Ga-doped wurtzite Al0.75Sc0.25N with Ga on 16.7% of cation sites ((0001) film, -1% biaxial strain, one Al28Sc12Ga8N48 SQS, single-domain) was studied in r2SCAN+rVV10 (remark: not checked against measurements), where its piezoelectric stress coefficient e33 equals 1.74 C/m2, its piezoelectric stress coefficient e31 equals -0.71 C/m2, its piezoelectric stress coefficient e15 equals -0.35 C/m2 and its effective e31 of a clamped film equals -1.50 C/m2.
the gas-phase protolysis Ru(dmpd)2 + HCOOH → Ru(HCOO)(dmpd) + Hdmpd (Hdmpd: 2,4-dimethyl-1,3-pentadiene, dmpd: 2,4-dimethylpentadienyl) was studied in transition-state theory with Eckart tunneling on ωB97M-V//ωB97X-D3(BJ) (remark: this method missed its lab check on rates; part of the path wasn't followed, so the barrier may be higher), where its decadic logarithm of the fraction of reactive collisions in the infinite-pressure limit at 100 °C equals -11.1, its decadic logarithm of the fraction of reactive collisions in the infinite-pressure limit at 200 °C equals -10.0, its decadic logarithm of the fraction of reactive collisions in the infinite-pressure limit at 300 °C equals -9.2 and its decadic logarithm of the fraction of reactive collisions in the infinite-pressure limit at 400 °C equals -8.7.
A missing Zn atom paired with Cu substituting for Zn in zinc(II) oxide (charge 0, spin 3/2, about C1 symmetry, nucleus: O with 1 Cu at 1.82 Å and 2 Zn at 1.95 Å, 1.82 Å from the atom with the most spin) was studied in DD-PBE0 on HSE06 geometries (remark: sensitive to the k-mesh), where its isotropic ¹⁷O HFCC equals -11.5 MHz, its ¹⁷O axial hyperfine parameter b with A∥ = a + 2b equals -19.7 MHz, its ¹⁷O quadrupolar coupling constant CQ equals -5.53 MHz and its local spin population from Voronoi analysis equals 0.430 electrons.
the breakup of the free negative ion TaOBr2⁻ into TaBr2 and O⁻ fragments was studied in ωB97M-V//ωB97X-D3(BJ) (remark: not checked against measurements; a ground state's spin is unsure), where its fragmentation energy at 0 K equals 8.58 eV.
the reactant complex of the gas-phase reaction CH3C(O)OH + Si(NH2)4 → NH3 + Si(NH2)3(OC(O)(CH3)) (singlet; second reactant: a molecular model of an amino group; surface modeled: silicon nitride) was studied in ωB97X-D3(BJ), where its r(Si–O) for the bond made in the reaction equals 3.61 Å and its MBO(Si–O) for the bond formed during the reaction equals 0.00.
The reaction N-H* + Hf(MeCp)2Me2 → N-Hf(MeCp)2Me* + CH4 (Hf(MeCp)2Me2 = dimethylbis(methylcyclopentadienyl)hafnium) on amorphous Si3N4 with 4.3 NH2 and 4.3 NH per nm² (2.33 nm² cell, gas at 10 Pa) was studied in transition-state theory on ωB97M-V//r2SCAN+rVV10 (remark: not checked against measurements; its edge-sharing tetrahedra may be unusually reactive; one patch of a glass that a learned potential made; the slab has a lower form), where its Arrhenius activation energy of the gaseous product's desorption step, 250 °C equals 0.11 eV and its log10 of the first-order rate constant for desorption of the gaseous product in s⁻¹ at 250 °C equals 12.4.
the capture of a free electron by vapor-phase Rh(SiH3)(CO) with dissociation to Rh(SiH3)⁻ + CO was studied in r2SCAN-D4//ωB97X-D3(BJ) (remark: not checked against measurements), where its reaction threshold energy from thermochemistry at 0 K equals 1.07 eV.
Within r2SCAN, an O atom (bonded to 3 Ga; 2.71 Å from the defect) at interstitial H (charge -1; as H on metal; nearest metals Zn at 1.6 Å, Ga at 1.8 Å, Ga at 2.7 Å, Ga at 3.4 Å and Ga at 3.4 Å) in amorphous In-Ga-Zn oxide (In:Ga:Zn = 1:4:1) (remark: not checked against measurements; a learned potential made the glass; usually not the lowest form at this charge; without the cell's charged background, about 0.2 eV higher per unit of positive charge; with the core hole its sign may differ) is found to have an initial-state ΔBE(O 1s) vs. the O mean in the defect-free film of 0.27 eV and an initial-state ΔBE(O 1s) vs. the same atom without the defect of -0.29 eV.
Within DD-PBE0 on r2SCAN+rVV10 geometries, perovskite BaTiO3 with 7 Ca for Ba in 8 formula units (one quasi-random cell, stress-free, space group Pm) (remark: not checked against measurements) is found to have a calculated band-gap energy of 4.01 eV.
Within r2SCAN+rVV10//rev-vdW-DF2, OH* → H* + O* on Si-terminated tetragonal WSi2(112) (remark: the same calculation in rev-vdW-DF2 missed its lab check; the surface itself rearranges) is found to have an Ea from the adsorbed reactant of 1.56 eV.
dissociation of adsorbed SiH3CH3 into SiH2CH3* and H* on Si-terminated NiSi2(111) was studied in harmonic transition-state theory on RPBE//rev-vdW-DF2 (remark: the reactant is unbound in this method, so this means little), where its log10 of the forward rate constant in s⁻¹ at 200 °C equals 3.2, its log10 of the forward rate constant in s⁻¹ at 300 °C equals 4.7 and its log10 of the forward rate constant in s⁻¹ at 400 °C equals 5.8.
A Ga atom (bonded to 4 O; 2.04 Å from the defect) at an O vacancy (charge 0; the missing O was bonded to 2 In, 1 Ga and 1 Zn; nearest metals In at 1.9 Å, Zn at 2.0 Å, Ga at 2.0 Å, In at 2.1 Å and Zn at 3.3 Å) in amorphous InGaZnO4 was studied in HSE06 on r2SCAN geometries (remark: such values missed their lab check; a learned potential made the glass), where its nuclear quadrupole coupling constant C_Q of ⁷¹Ga equals 16.7 MHz.
CO on Si(100)(2×1) with a single NH2 and a single H on each dimer, the NH2 groups aligned on one side of the row (coverage 0.85 per nm², reacted: CH2NO (with NH2 from the surface, on Si)) was studied in rev-vdW-DF2//r2SCAN+rVV10 (remark: not checked against measurements; other products may be lower), where its adsorption energy of the reacted state relative to the gas-phase molecule (negative if exothermic) equals -0.85 eV.
An In atom (bonded to 5 O at 2.01 to 2.59 Å) in amorphous In-Ga-Zn oxide (In:Ga:Zn = 3:1:2) (defect-free, quenched sample 2) was studied in HSE06 on r2SCAN geometries (remark: such values missed their lab check, which had only other elements; a learned potential made the glass), where its ¹¹⁵In quadrupolar coupling constant C_Q equals -344 MHz.
Within r2SCAN+rVV10, tetragonal (P42/nmc) Hf0.5Zr0.5O2 with Y on 6.25% of the cation sites, Ti on 3.12% of the cation sites and compensating vacancies on 1.56% of the O sites (stress-free, one quasi-random Zr15Hf14Y2TiO63 cell) (remark: not checked against measurements) is found to have a B_VRH of 200 GPa and an isotropic aggregate shear modulus, (GV + GR)/2 of 67 GPa.
Co-substituted Pbca Hf0.5Zr0.5O2 (antipolar orthorhombic), Co/(all cations) = 3.12%, compensating O vacancy site fraction = 1.56% (relaxed lattice parameters and positions (zero stress), one Zr16Hf15CoO63 SQS, no configurational averaging) was studied in r2SCAN (remark: not checked against measurements), where its smallest pseudocubic lattice constant equals 5.024 Å, its middle pseudocubic lattice parameter equals 5.091 Å and its pseudocubic long-axis length equals 5.243 Å.
Within rev-vdW-DF2, the reaction Ru(CH3C(O)CHC(CH2)O)(acac)2* → Ru(acac)2* + CH3C(O)CHC(CH2)O* on Ru(0001) (acac: acetylacetonate) (remark: close to its periodic image, so may depend on the cell's size; the barrier may be too low, as DFT didn't follow the whole path) is found to have a Ru-O separation at the saddle point for the dissociating bond of 2.77 Å, an imaginary frequency of the transition state (magnitude, rigid slab) of 55 cm^-1, a q_ads(TS), net Bader charge of -2.06 e and a ZPE correction to Ea,fwd of -0.02 eV.
Within r2SCAN, S at the Σ7 (321)[-111] symmetric tilt grain boundary in bcc Mo (1 solute atom per 0.93 nm²) (remark: only its sign was checked against measurements) is found to have a Rice-Wang change in cleavage work per impurity atom (negative when embrittling), impurity at its minimum-energy site on either cleaved surface of -2.08 eV and a solute-induced change in work of separation, with the solute at its most stable site on either fracture surface of -0.36 J/m^2.
the aqueous oxidation of the Si-Si bond of Si(OH)3-SiH3 (a cluster model of silicon) by H2O2 with NH3 (3 further explicit waters, etchant at 1 mol/L, its parts already together, multistep oxidation) was studied in ωB97M-V/C-PCM//B3LYP-D4 (remark: this method missed its lab check), where its relative Gibbs energy of the pre-reactive complex (25 °C, separated reactants as zero) equals 26.3 kJ mol⁻¹, its ΔG of TS1 for Si-O bond formation at 25 °C with respect to the separate reactants equals 55.0 kJ mol⁻¹, its ΔG(INT) vs. separated reactants (adduct, 25 °C) equals 35.7 kJ mol⁻¹, its Gibbs free energy of TS2 (Si–O formation, Si–Si and O–O cleavage, H transfer) relative to the separated reactants at 25 °C equals 53.3 kJ mol⁻¹ and its product-complex free energy at 25 °C, referenced to the free reactants equals -524.7 kJ mol⁻¹.
gaseous IrOBr (name: bromooxoiridium) was studied in B2GP-PLYP-D3(BJ)//ωB97X-D3(BJ) (remark: not checked against measurements), where its vertical IE equals 9.76 eV and its EA_vert equals 2.23 eV.
Within r2SCAN+rVV10//rev-vdW-DF2, the reaction cyclo[CCCHCHCH]* → CCHCHCHC* on Mo/Si-terminated tetragonal MoSi2(110) (remark: the same calculation in rev-vdW-DF2 missed its lab check; a much lower path may exist) is found to have an Ea from the adsorbed reactant of 2.15 eV.
Within PBE0-D3(BJ)/SMD//B3LYP-D4 with no outer waters, the complexation reaction [FeCl5(H2O)]²⁻ + Cl⁻ = [FeCl6]³⁻ + H2O in water (remark: the same calculation in ωB97M-V/SMD missed its lab check; the method's mean absolute error on like measurements is 8.8 log units) is found to have a log₁₀ K_bind (25 °C) of -4.8.
Within r2SCAN+rVV10, MoO2Cl2 adsorbed on a full inhibitor layer of butanethiol (bound by BuSH → C4H9S* + ½ H2; 6.1 per nm²), less one molecule per cell, on bare Cu(111) slab (surface cell area 1.48 nm²) (remark: the inhibitors move aside, over an unknown barrier) is found to have a nearest-neighbor distance from the molecule's Mo to inhibitor S of 2.57 Å, a nearest-neighbour distance from the molecule's Mo to surface Cu of 2.66 Å, a nearest-neighbour distance from the molecule's Cl to surface Cu of 2.27 Å, a z(Mo, precursor) − z(top heavy atom, undisturbed layer) of -4.5 Å and a Bader charge of the adsorbate of -0.92 e.
Within TASK, V_O near the a-Hf0.5Zr0.5O2/a-SiO2 interface (z = 5.6 Å into a-Hf0.5Zr0.5O2 (z = 0 at interface 1), bonding neighbors: 3 Zr) (remark: one site in one model; the same calculation in HSE06 missed its lab check) is found to have a thermodynamic charge-state transition energy (+1/0) measured from the valence band top of amorphous Hf0.5Zr0.5O2 of 3.87 eV.